We ran rev-vdW-DF2 on gaseous Mo(C5H8N2)(CO)5 (C5H8N2 has SMILES Cn1[c-][n+](C)cc1) (from the crystal with space group Cc, 4 formula units per primitive cell, hypothetical packing copied from the Cr analogue) and found that its μ is 8.33 D, its lowest ω$_{harm}$ is 23 cm-1 and its d$_{avg}$(Mo–C) is 2.075 angstrom. When gaseous WO(SiCl3)F3 is calculated with ωB97X-D3(BJ), the μ is 0.05 D. We ran ωB97X-D3(BJ) on gaseous SiBr2(CH3)2 and found that its μ is 2.55 D. When gaseous SiHCl2OC(CH3)(O) is calculated with ωB97X-D3(BJ), the μ is 2.31 D. When gaseous Cr(C9H12O3)(CO)3 (C9H12O3 has SMILES COc1cc(OC)cc(OC)c1) (of the crystal in space group R3c, Z = 2 (primitive cell)) is calculated with rev-vdW-DF2, the μ is 6.13 D, the lowest ω$_{harm}$ is 34 cm-1 and the d$_{avg}$(Cr–C) is 2.102 angstrom. When gaseous SiH2IOCH(CH3)2 is calculated with ωB97X-D3(BJ), the μ is 1.87 D. We ran ωB97X-D3(BJ) on gaseous MoH2CpI(CO)2 and found that its μ is 5.76 D. We ran ωB97X-D3(BJ) on gaseous Hf(OSiH2OSiH2OSiH2OCH3)(MeCp)2(CH3) and found that its μ is 1.64 D.